## HgRu4Sc5 in P4/mmm
r2SCAN meta-GGA results
heat of formation: -0.60 eV/atom